SevenNet-0 (machine-learned potential) gives KAgNa2Ti2O6 (C2) a highest zone-center phonon frequency of the computed cell of 731.3 1/cm.

PBEsol gives a (100)-oriented surface of perovskite calcium manganite (Pnma) (d_slab = 10.6 Å) (remark: not the ground state) a mean nearest-neighbor separation of 1.915 Å, a vertical distance between the film's topmost and bottommost nuclei of 9.870 Å and a minimum distance between any two atoms of 1.716 Å.